SCAN gives rhombohedral CuZnNI (R3m) (remark: doubtful: it includes the strain energy of another functional's geometry) an energy of formation of 0.40 eV/atom.
PBEsol predicts that a two-dimensional (2D) nanosheet of tungsten telluride (uniaxially strained in-plane by +3%, normal to a shortest lattice vector) has a work function of 4.38 eV.
PBE+U gives rhombohedral K2CuMn3F12 (R-3m) a lattice constant a of 7.639 Å and a lattice constant c of 17.70 Å.
PET-OMat-S (machine-learned potential) predicts that tetragonal IrNi2Cu2 (I4/mmm) has a shear modulus (Hill average) of 69.85 GPa, a Young's modulus (Hill average) of 187.0 GPa, an elastic constant C11 of 293.3 GPa, an elastic constant C12 of 147.9 GPa, an elastic constant C13 of 166.1 GPa and an elastic constant C33 of 210.2 GPa.